Computed values

At the GGA-PBEsol level, MgRh2NiC (P4/mmm) shows a lowest q = 0 optical phonon frequency ν_opt (minus sign if imaginary) of 115.2 1/cm.
According to rVV10, 2H-MoTe2 (P63/mmc) (+2.4% shear strain between [11-20] and [0001]) has a lowest q = 0 optical phonon frequency ν_opt (minus sign if imaginary) of 21.51 1/cm.
At the r²SCAN level, Mg3Hg2ZnS6 (P3m1) shows a lowest q = 0 optical phonon frequency ν_opt (minus sign if imaginary) of 18.87 1/cm.
At the GGA-PBEsol level, Sc3Si5 (P-62m) shows a lowest q = 0 optical phonon frequency ν_opt (minus sign if imaginary) of 134.2 1/cm, a phonon-induced electrical resistivity parallel to the basal plane at room temperature of 33.03 μΩ·cm, a phonon-limited resistivity along the c axis at room temperature of 38.88 μΩ·cm, an EPC constant λ of 0.386 and an electronic mean free path at room temperature of 6.190 nm.
At the GGA-PBEsol level, In3Al2P2Sb3 (R3m) shows a lowest q = 0 optical phonon frequency ν_opt (minus sign if imaginary) of 25.70 1/cm.
At the r²SCAN level, In7PAs5Sb (R3m) (remark: metallic, and in good metals electrons carry most of the heat; the lattice part leaves out scattering by electrons, so may be too high) shows a lowest q = 0 optical phonon frequency ν_opt (minus sign if imaginary) of 24.07 1/cm, an orientation-averaged phonon thermal conductivity at room temperature of 13.19 W m-1 K-1, a κph(300 K) perpendicular to the c axis of 14.11 W m-1 K-1 and a mean κ_lat of the monoisotopic crystal at room temperature of 13.22 W m-1 K-1.
At the r²SCAN level, CuTe (P42/mnm) shows a lowest q = 0 optical phonon frequency ν_opt (minus sign if imaginary) of 14.86 1/cm.
According to GFN1-xTB (tight binding), B3AlP3As (Pmm2) has a lowest q = 0 optical phonon frequency ν_opt (minus sign if imaginary) of 49.30 1/cm.
At the r²SCAN level, BaMgGa3 (I-4m2) shows a lowest q = 0 optical phonon frequency ν_opt (minus sign if imaginary) of 82.39 1/cm.
According to GGA-PBEsol, YPt6Sb (P4/mmm) has a lowest q = 0 optical phonon frequency ν_opt (minus sign if imaginary) of 55.22 1/cm.
According to HSE, CdTi5 (P-6m2) (at 10 GPa) has a lowest q = 0 optical phonon frequency ν_opt (minus sign if imaginary) of 62.99 1/cm.
At the r²SCAN level, RbNaSc2S4 (P-6m2) shows a lowest q = 0 optical phonon frequency ν_opt (minus sign if imaginary) of 53.89 1/cm, a mean high-frequency relative permittivity of 5.283, a mean long-wavelength refractive index of 2.298 and a birefringence Δn (ne − no) of -0.332.